Calculated properties

Crystal	Method	Remark	Result
zinc-blende BeTe(110) on tetragonal ZnSiAs2(110), lattice match 3	r²SCAN+rVV10 with dielectric-dependent hybrid r²SCAN band edges	this method missed its lab check	valence-band edge of BeTe above that of ZnSiAs2 -0.24 eV; conduction-band edge of BeTe above that of ZnSiAs2 0.71 eV
tetragonal BaTiO3(100) on cubic PbS(110)	r²SCAN+rVV10 with HSE06 band edges	-	valence-band edge of BaTiO3 above that of PbS -2.55 eV